First-principles data

YPt4Ge, (001) film, about 14 Å thick (on the ordered crystal's own axes), with Lu for the outermost Y; MVS; D(E) averaged from about 0.2 eV below to about 0.2 eV above EF: 0.370 states/eV per atom
Au2CuIn (space group I4/mmm, No. 139), (100) surface, 6.3 Å thick layer; BEEF-vdW; D(E) averaged from about 0.2 eV below to about 0.2 eV above EF: 0.343 states/eV per atom
ordered Ta0.5Nb0.5W2 (space group P-3m1, No. 164); DFT (LDA); D(E) averaged from about 0.2 eV below to about 0.2 eV above EF: 0.432 states/eV per atom
Mg6Pt2Ag (space group P-3m1), (10-10) surface, 8.0 Å film; DFT (PBEsol) (remark: doubtful); D(E) averaged from about 0.2 eV below to about 0.2 eV above EF: 0.378 states/eV per atom
AlSnS2 (space group R-3m, No. 166); hybrid DFT (HSE06); D(E) averaged from about 0.2 eV below to about 0.2 eV above EF: 0.151 states/eV per atom; average vF: 9.970 10⁵ m/s
MgIrP (space group P21/c), (010) surface, 7.7 Å film; v2-sregTM; D(E) averaged from about 0.2 eV below to about 0.2 eV above EF: 0.400 states/eV per atom
CaLaPdAu (space group F-43m, No. 216), (110) surface, 12.7 Å thick layer; r2SCAN+SOC (remark: doubtful); D(E) averaged from about 0.2 eV below to about 0.2 eV above EF: 0.708 states/eV per atom
Sc2BiSe (space group R3m, No. 160), (11-20) surface, 5.8 Å thick layer; DFT (PBEsol); D(E) averaged from about 0.2 eV below to about 0.2 eV above EF: 0.688 states/eV per atom
TiTa2NbC4 (space group I-4m2, No. 119), (100) surface, 8.8 Å thick layer; DFT (r2SCAN); D(E) averaged from about 0.2 eV below to about 0.2 eV above EF: 0.270 states/eV per atom
BaMg5Ga2 (space group Immm, No. 71), (100) surface, 11.2 Å thick layer; r2SCAN+SOC; D(E) averaged from about 0.2 eV below to about 0.2 eV above EF: 0.504 states/eV per atom
Ni3Sn2 (space group R-3m, No. 166); DFT (PBEsol); D(E) averaged from about 0.2 eV below to about 0.2 eV above EF: 0.583 states/eV per atom; G_VRH: 59.37 GPa; E_VRH: 155.0 GPa; single-crystal elastic constant C11: 234.9 GPa; single-crystal elastic constant C12: 115.8 GPa; single-crystal elastic constant C13: 76.33 GPa
Mg2Hf2Ti (space group I4/mmm), (110) surface, 4.2 Å film; DFT (PBEsol); D(E) averaged from about 0.2 eV below to about 0.2 eV above EF: 1.214 states/eV per atom